r2SCAN meta-GGA gives niobium(III) nitride (Fm-3m) (in biaxial tension in (111), equal strains in the plane, free along its normal) (remark: in r2SCAN the structure is unstable, or nearly so, even before it's strained) a biaxial modulus (at small strain) of 309 GPa.